formula & symmetry & case & theory & remark & result \\
\hline
monoclinic HfO2 & P21/c & N on O's site next to Ta on Hf's site, in its lowest form at each charge & hybrid DFT (HSE06) & the pair may not be bound; the supercell may bias an open shell's anisotropy; not checked against measurements & formation energy shift per percent of tensile biaxial (001) strain, q = +3, at E$_F$ = E$_V$ 59 meV/%; dE_f/dε (uniaxial stress ∥ [100], tensile ε > 0, q = +3, E$_F$ = E$_{VBM}$) 56 meV/% \\
sapphire (aluminium oxide) & - & Ge$_\text{Al}$-Mg$_\text{Al}$, lowest-energy configuration for each charge state & HSEsol & the supercell may bias an open shell's anisotropy; not checked against measurements & formation energy shift per percent of tensile biaxial (001) strain, q = +1, at E$_F$ = E$_V$ -73 meV/%; lowest slope of formation energy vs. tensile strain among defect orientations, uniaxial stress along [100], charge +1, Fermi level at the valence band maximum -44 meV/%; max ∂E$_{form}$/∂ε for [100] uniaxial stress, tension positive, maximum taken over orientations, charge state q = +1, ε$_F$ = VBM 0 meV/% \\